Computed values

At the harmonic transition-state theory on r2SCAN+rVV10//rev-vdW-DF2 level, the reaction MoCp(CO)* → Mo(CO)* + (Cp)* on Mo(110) (remark: the same calculation in rev-vdW-DF2 missed its lab check on barriers; close to its periodic image, so may depend on the cell's size) shows a log₁₀ of the forward rate constant k_f (s⁻¹) at 200 °C of 1.5, a log₁₀ of the forward rate constant k_f (s⁻¹) at 300 °C of 3.4 and a log₁₀ of the forward rate constant k_f (s⁻¹) at 400 °C of 4.8.
According to harmonic transition-state theory on optB88-vdW//rev-vdW-DF2, the reaction CH2CHCH2O* + O* → CH2CHCHO* + OH* on Rh(111) (remark: the same calculation in rev-vdW-DF2 missed its lab check on barriers) has a log10 of the forward rate constant in s⁻¹ at 200 °C, per site at unit coverages of 1.3, a log10 of the forward rate constant in s⁻¹ at 300 °C, per site at unit coverages of 3.4, a log10 of the forward rate constant in s⁻¹ at 400 °C, per site at unit coverages of 4.9 and a 300 °C reverse rate constant per site at unit coverages, log10(k/s⁻¹) of -0.1.
According to harmonic transition-state theory on rev-vdW-DF2, the reaction Mo(Cp)* → Mo* + (Cp)* on Si-terminated tetragonal MoSi2(112) (remark: this method missed its lab check on barriers; a much lower path may exist) has a log₁₀ of the forward rate constant k_f (s⁻¹) at 200 °C of -17.6, a log₁₀ of the forward rate constant k_f (s⁻¹) at 300 °C of -12.2 and a log₁₀ of the forward rate constant k_f (s⁻¹) at 400 °C of -8.4.
At the harmonic transition-state theory on optB88-vdW//rev-vdW-DF2 level, the reaction Ru(dmbd)(CO)3* → Ru(dmbd)(CO)2* + CO* on Ru(0001) precovered with 10.1 H per nm² (1.59 nm² cell, dmbd: 2,3-dimethylbutadiene) (remark: the same calculation in rev-vdW-DF2 missed its lab check on clean surfaces' barriers; the search may have missed a lower arrangement of the layer; may be too fast, as any rise to the separated fragments isn't counted) shows a log₁₀ of the forward rate constant k_f (s⁻¹) at 200 °C of 11.0, a log₁₀ of the forward rate constant k_f (s⁻¹) at 300 °C of 11.4, a log₁₀ of the forward rate constant k_f (s⁻¹) at 400 °C of 11.7 and a base-10 logarithm of the reaction probability per incident gas molecule at 300 °C, if not blocked by the layer of 0.0.
At the harmonic transition-state theory on RPBE//rev-vdW-DF2 level, SiBrI2* → SiI2* + Br* on the Si-terminated NbSi2(10-12) surface shows a log₁₀ of the forward rate constant k_f (s⁻¹) at 200 °C of 9.4, a log₁₀ of the forward rate constant k_f (s⁻¹) at 300 °C of 9.9 and a log₁₀ of the forward rate constant k_f (s⁻¹) at 400 °C of 10.3.
At the harmonic transition-state theory on RPBE//rev-vdW-DF2 level, CH3CH2CH2CH* → CH3CH2CH2C* + H* on the Si-terminated Mo3Si(110) surface shows a log₁₀ of the forward rate constant k_f (s⁻¹) at 200 °C of 9.3, a log₁₀ of the forward rate constant k_f (s⁻¹) at 300 °C of 10.0, a log₁₀ of the forward rate constant k_f (s⁻¹) at 400 °C of 10.5 and a 300 °C reverse rate constant per site at unit coverages, log10(k/s⁻¹) of 12.0.
At the harmonic transition-state theory on RPBE//rev-vdW-DF2 level, the reaction SiH4* → SiH3* + H* on Ni/Si-terminated NiSi(111) precovered with 1.3 (Cp) per nm² (1.54 nm² cell) (remark: an adsorbed state may be short-lived; the barrier may be too low, as DFT didn't follow the whole path; the reactant is unbound in this method, so this means little) shows a log₁₀ of the forward rate constant k_f (s⁻¹) at 200 °C of 8.8, a log₁₀ of the forward rate constant k_f (s⁻¹) at 300 °C of 9.1 and a log₁₀ of the forward rate constant k_f (s⁻¹) at 400 °C of 9.3.
At the harmonic transition-state theory on r2SCAN+rVV10//rev-vdW-DF2 level, the reaction Ir(EtCp)(CO)2* + O* → Ir(CO)2* + cyclo[C(CH2CH3)(O)CHCHCHCH]* on Ir(111) (remark: the same calculation in rev-vdW-DF2 missed its lab check on barriers; the saddle is only one stage's, and another may be higher; a lower path, on which other bonds change too, may exist; a much lower path may exist; DFT didn't follow the whole path) shows a log10 of the forward rate constant in s⁻¹ at 200 °C, per site at unit coverages of -2.6, a log10 of the forward rate constant in s⁻¹ at 300 °C, per site at unit coverages of 0.1, a log10 of the forward rate constant in s⁻¹ at 400 °C, per site at unit coverages of 2.1 and a 300 °C reverse rate constant per site at unit coverages, log10(k/s⁻¹) of 2.5.
At the harmonic transition-state theory on rev-vdW-DF2 level, the reaction of adsorbed Cp with adsorbed atomic O to form adsorbed cyclo[CCHCHCHCH] and adsorbed OH on Ni(111) (remark: this method missed its lab check on barriers) shows a log10 of the forward rate constant in s⁻¹ at 200 °C, per site at unit coverages of -1.9, a log10 of the forward rate constant in s⁻¹ at 300 °C, per site at unit coverages of 0.7, a log10 of the forward rate constant in s⁻¹ at 400 °C, per site at unit coverages of 2.5 and a 300 °C reverse rate constant per site at unit coverages, log10(k/s⁻¹) of 8.1.
At the harmonic transition-state theory on RPBE//rev-vdW-DF2 level, the decomposition of chemisorbed or physisorbed SiFCH3 to surface-bound SiCH3 and F on Co/Si-terminated CoSi(100) shows a log₁₀ of the forward rate constant k_f (s⁻¹) at 200 °C of 5.0, a log₁₀ of the forward rate constant k_f (s⁻¹) at 300 °C of 6.2, a log₁₀ of the forward rate constant k_f (s⁻¹) at 400 °C of 7.0 and a 300 °C reverse rate constant per site at unit coverages, log10(k/s⁻¹) of 9.7.
At the harmonic transition-state theory on optB88-vdW//rev-vdW-DF2 level, AlH3I(ads) + TiI3(ads) → TiHI3(ads) + AlH2I(ads) on Al-terminated γ-TiAl(110) (remark: the same calculation in rev-vdW-DF2 missed its lab check on barriers; a bond is so stretched that an adsorbate may be little more than its pieces; the saddle is only one stage's, and another may be higher; DFT didn't follow the whole path) shows a log10 of the forward rate constant in s⁻¹ at 200 °C, per site at unit coverages of 10.7, a log10 of the forward rate constant in s⁻¹ at 300 °C, per site at unit coverages of 11.1, a log10 of the forward rate constant in s⁻¹ at 400 °C, per site at unit coverages of 11.4 and a 300 °C reverse rate constant per site at unit coverages, log10(k/s⁻¹) of 10.0.